Computed values

TaWS4 (P-6m2), neutral F interstitial, 24-atom cell by PBE+D3(BJ) (remark: doubtful: a label or description may not fit the structure that was computed) → maximum displacement of a host atom from its unrelaxed position 0.651 Å
ordered Hg0.8Zn0.2Te (100) surface (Imm2), d_slab = 4.5 Å by DFT-PBE (remark: doubtful: it includes the strain energy of another functional's geometry) → surface energy 0.1 J/m²
α-tantalum (110) surface, d_slab = 7.0 Å by EAM (force field) → surface energy 2.0 J/m² [experiment: Ta (Im-3m): mean surface energy = 2.5 J/m² (solid-vapor, at the melting point)]
Te2Se (100) surface (C2), d_slab = 10.8 Å by DFT-r2SCAN (remark: doubtful: it includes the strain energy of another functional's geometry) → surface energy 0.1 J/m²
Zr2SiGe (P21/m) by rev-vdW-DF2 (remark: doubtful: it includes the strain energy of another functional's geometry) → formation energy from the elements -0.9 eV per atom
ordered Ga1.5Al0.5O3 (Cm) by DFT-PBE → a-axis lattice constant 12.31 Å, unit-cell edge length b 3.040 Å, lattice parameter c 5.839 Å
Sb2SeSI2 (Pmc21) by PBE+D3(BJ) → formation energy from the elements -0.5 eV per atom
tungsten diphosphide (WP2) (Cmc21), (010) surface plane, d_slab = 11.1 Å by DFT-r2SCAN → work function φ 5.0 eV